Q: What does HSE06 on r2SCAN geometries give for an O atom (bonded to 1 In, 1 Ga and 1 Zn; 3.64 Å from the defect) at an O vacancy (charge 0; the missing O was bonded to 3 In; nearest metals In at 1.8 Å, In at 2.3 Å, In at 2.3 Å, Ga at 3.6 Å and Zn at 3.6 Å) in amorphous InGaZnO4 with a low mass density of 5.53 g cm⁻³ (remark: such values missed their lab check; a learned potential made the glass)?
A: The quadrupole coupling C_Q of ¹⁷O is -4.49 MHz.

Task: estimate the r²SCAN result for a Zn atom (bonded to 5 O; to 4 O without the defect; 3.92 Å from the defect) at interstitial H (charge -1; as a hydroxyl; nearest metals Zn at 2.4 Å, Zn at 2.5 Å, In at 2.6 Å, In at 2.6 Å and In at 3.1 Å) in amorphous oxide with a metal composition of In:Ga:Zn = 5:1:6 (remark: not checked against measurements; a learned potential made the glass; it may ionize in a larger cell; metals trap two of the electrons, and in HSE06 such forms are almost never as stable as charge +1; includes a lasting rearrangement of the glass; without the cell's charged background, about 0.2 eV higher per unit of positive charge; with the core hole its sign may differ).
Answer: initial-state Zn 1s binding-energy shift (relative to its element's mean in the defect-free film) -0.39 eV and initial-state Zn 1s binding-energy shift (relative to the same atom without the defect) -0.18 eV

Task: estimate the PBEsol ΔSCF on r2SCAN+rVV10 geometries result for a surface O atom (bonded to H and 2 Al, and to Hf of the adsorbate; donating 2 H bonds to O; 0.1 Å above the adsorbate-free surface's top heavy atom; one of 2 alike) beside the adsorbed product of the step O-H* + Hf(NEtMe)4 → O-Hf(NEtMe)3* + HNEtMe on hydroxyl-terminated α-Al2O3(0001) at a bridging OH coverage of 15.3 nm⁻² (coverage 0.73 per nm²) (remark: its lab check passed, but had no case like this; the product may have lower forms).
Answer: core-level O 1s binding energy (from the vacuum level of the adsorbate-free surface, calibrated to one measured line) 535.61 eV and core-level O 1s binding-energy shift (relative to the substrate's own line) 1.27 eV

Task: estimate the dielectric-dependent range-separated hybrid r2SCAN result for Ru_S defect in a free-standing 2H-MoS2 monolayer (remark: such values missed their lab check).
Answer: transition level above valence band (+1/0) 0.73 eV, transition level below conduction band (+1/0) 2.02 eV, transition level relative to the vacuum level (+1/0) -5.92 eV, transition level above valence band (0/-1) 2.47 eV, transition level below conduction band (0/-1) 0.28 eV and transition level relative to the vacuum level (0/-1) -4.19 eV